Simulation summary

Calculations on orthorhombic NiB₄O₇ in Ama2, orthorhombic with Boltzmann equation in r2SCAN+U (remark: without scattering by spins) yield a lattice thermal conductivity anisotropy κ_max/κ_min at 300 K (r2SCAN+U, BTE) of 1.40, a smallest principal value of the lattice thermal conductivity tensor at 300 K from the Boltzmann transport equation with r²SCAN+U of 17.34 W m-1 K-1 and an average lattice thermal conductivity at 300 K (r2SCAN+U) of 21.1 W m-1 K-1.
Calculations on monoclinic FeNbO₄ (ferric niobate) in C2/m, monoclinic with Boltzmann equation in r2SCAN+U (remark: without scattering by spins) yield a lattice thermal conductivity anisotropy κ_max/κ_min at 300 K (r2SCAN+U, BTE) of 1.58, a smallest principal value of the lattice thermal conductivity tensor at 300 K from the Boltzmann transport equation with r²SCAN+U of 7.08 W m-1 K-1, a r2SCAN+U BTE lattice thermal conductivity κ_lat at 300 K, averaged over x, y and z of 8.78 W m-1 K-1 and an average lattice thermal conductivity at 300 K for a grain size of 20 nm (r2SCAN+U) of 3.6 W m-1 K-1.
With Boltzmann equation in r2SCAN+U, we obtain for triclinic LaNiO₄ in P-1, triclinic (remark: without scattering by spins) a lattice thermal conductivity anisotropy κ_max/κ_min at 300 K (r2SCAN+U, BTE) of 2.01, a smallest principal value of the lattice thermal conductivity tensor at 300 K from the Boltzmann transport equation with r²SCAN+U of 5.09 W m-1 K-1, a r2SCAN+U BTE lattice thermal conductivity κ_lat at 300 K, averaged over x, y and z of 7.20 W m-1 K-1 and an average lattice thermal conductivity at 300 K for a grain size of 50 nm (r2SCAN+U) of 4.5 W m-1 K-1.
With Boltzmann equation in r2SCAN+U, we obtain for triclinic BaCuO₄ in P-1, triclinic (remark: without scattering by spins) a lattice thermal conductivity anisotropy κ_max/κ_min at 300 K (r2SCAN+U, BTE) of 1.53, a smallest principal value of the lattice thermal conductivity tensor at 300 K from the Boltzmann transport equation with r²SCAN+U of 2.14 W m-1 K-1 and an average lattice thermal conductivity at 300 K (r2SCAN+U) of 2.65 W m-1 K-1.